Calculated properties

Ta<sub>3</sub>W<sub>5</sub> in Im-3m, No. 229 by r²SCAN -> formation energy -0.10 eV per atom
Cs<sub>2</sub>NaDyBr<sub>6</sub> in Fm-3m, No. 225 by r²SCAN+rVV10 -> formation energy -2.11 eV per atom